AlN(10-10), with one NH2 on each top Al and one H on each top N, intact adsorbed AlMe2Cl, coverage 1.08 per nm² by r²SCAN on r²SCAN+rVV10 geometries => vacuum level with the adsorbate relative to that of the adsorbate-free surface 1.01 eV
bare monoclinic HfO2(-111), intact adsorbed Ta(NMe2)5, coverage 0.76 per nm² by r²SCAN on r²SCAN+rVV10 geometries (remark: partly dissociated, with a bond stretched by over 18%) => vacuum level with the adsorbate relative to that of the adsorbate-free surface -1.01 eV
GaN(0001) slab with a mixed top termination of 75% Ga–NH2 and 25% Ga–NH3, reacted acetic acid (split into C2H3O2 (with no bond to the surface) and H (on N)), coverage 0.95 per nm² by r²SCAN on r²SCAN+rVV10 geometries (remark: the slab has an unscreened polarization field; other products may be lower) => vacuum level with the adsorbate relative to that of the adsorbate-free surface 0.78 eV
a-Al2O3 with F coverage of 7.2 nm⁻², intact adsorbed SiHCl3, coverage 0.90 per nm² by r²SCAN on r²SCAN+rVV10 geometries (remark: one small patch, and a learned potential made the glass; the surface is metastable, as it has a lower form; at best metastable, as a reacted form is lower) => vacuum level with the adsorbate relative to that of the adsorbate-free surface -0.53 eV
(101) face of alpha-cristobalite SiO2 carrying 4.9 hydroxyls per square nanometre as single silanols, adsorbed product of the step O-WCl4* + H2S → O-WCl3(SH)* + HCl (earlier: WCl5 binds at O-H and loses Cl as HCl), coverage 0.61 per nm² by r²SCAN on r²SCAN+rVV10 geometries (remark: the product may have lower forms) => vacuum level with the adsorbate relative to that of the adsorbate-free surface -0.06 eV
amorphous InGaZnO4 with a surface OH density of 6.9 nm⁻², adsorbed product of the step O-H* + O-AlEt2* → (O)2AlEt* + C2H6 (earlier: AlEt3 monomer binds at O-H and loses Et as C2H6), coverage 0.86 per nm² by r²SCAN on r²SCAN+rVV10 geometries (remark: one small patch, and a learned potential made the glass; the surface is metastable, as it has a lower form; the product may have lower forms) => vacuum level with the adsorbate relative to that of the adsorbate-free surface 0.18 eV
bare TiO2 anatase (101) surface, intact adsorbed acetylacetone (enol), coverage 0.86 per nm² by r²SCAN on r²SCAN+rVV10 geometries => vacuum level with the adsorbate relative to that of the adsorbate-free surface -1.23 eV
Si0.5Ge0.5(100)-(2×1), with one H on each dimer atom, adsorbed product of the step Si-H* + SiH3(NiPr2) → Si-SiH3* + HNiPr2, coverage 0.82 per nm² by r²SCAN on r²SCAN+rVV10 geometries (remark: one random arrangement of the alloy; the product may have lower forms) => vacuum level with the adsorbate relative to that of the adsorbate-free surface 0.02 eV
hydroxylated w-ZnO(0001) with a bridging OH coverage of 5.6 nm⁻², adsorbed product of the step O-Ga(NMe2)2* + H2O → O-Ga(NMe2)(OH)* + HNMe2 (earlier: Ga(NMe2)3 monomer binds at O-H and loses NMe2 as HNMe2), coverage 0.92 per nm² by r²SCAN on r²SCAN+rVV10 geometries (remark: the slab has an unscreened polarization field; the product may have lower forms) => vacuum level with the adsorbate relative to that of the adsorbate-free surface 1.46 eV
hydroxylated monoclinic ZrO2 (-111) facet with 4.5 μ-OH groups per nm², intact adsorbed NEt3, coverage 0.75 per nm² by r²SCAN on r²SCAN+rVV10 geometries => vacuum level with the adsorbate relative to that of the adsorbate-free surface -0.47 eV
(111)-oriented bixbyite In2O3 with a bare surface, intact adsorbed iPrOH, coverage 0.56 per nm² by r²SCAN on r²SCAN+rVV10 geometries => vacuum level with the adsorbate relative to that of the adsorbate-free surface -0.46 eV
clean rutile SnO2(110), reacted acetic acid (split into C2H3O2 (on Sn) and H (on O)), coverage 0.78 per nm² by r²SCAN on r²SCAN+rVV10 geometries (remark: other products may be lower) => vacuum level with the adsorbate relative to that of the adsorbate-free surface -0.94 eV
Si(100)-(2×1) with every dimer capped by one OH and one H, the OH groups aligned on one side of the row, reacted Br2 (split into 2 × Br (on Si)), coverage 0.85 per nm² by r²SCAN on r²SCAN+rVV10 geometries (remark: the surface is metastable, as it has a lower form; other products may be lower) => vacuum level with the adsorbate relative to that of the adsorbate-free surface 0.38 eV
bare zinc-blende ZnS(110), intact adsorbed aniline, coverage 0.82 per nm² by r²SCAN on r²SCAN+rVV10 geometries => vacuum level with the adsorbate relative to that of the adsorbate-free surface -0.86 eV
bare In0.5Ga0.5As(110), reacted Si2Cl6 (split into Cl5Si2 (on As) and Cl (on Ga)), coverage 0.69 per nm² by r²SCAN on r²SCAN+rVV10 geometries (remark: the alloy is an ordered stand-in; other products may be lower) => vacuum level with the adsorbate relative to that of the adsorbate-free surface 0.13 eV
clean, symmetrically dimerized (2×1) diamond(100) surface, reacted MeOH (split into CH3O (on C) and H (on C)), coverage 0.99 per nm² by r²SCAN on r²SCAN+rVV10 geometries (remark: other products may be lower) => vacuum level with the adsorbate relative to that of the adsorbate-free surface -0.58 eV